First-principles data

Within r²SCAN, of the electrons alone, at long wavelengths, orthorhombic Cs₂LuF₅ [Amm2] is found to have a n of 1.516 and a double refraction of 0.009.
Within PBEsol, of the electrons alone, at long wavelengths, tetragonal Ta₂O₅ [I4₁/amd] is found to have a n of 2.318 and a double refraction of 0.179. When Ta2O5 (phase not stated) is measured, the refractive index is 2.24 (single crystal, at 514.5 nm).
monoclinic LiSbP₂Se₆ [P2₁] was studied in r²SCAN, of the electrons alone, at long wavelengths, where its n equals 2.670 and its double refraction equals 0.288.
rhombohedral Sr₂BiScO₆ [R-3] was studied in r²SCAN, of the electrons alone, at long wavelengths, where its n equals 2.095 and its double refraction equals 0.023.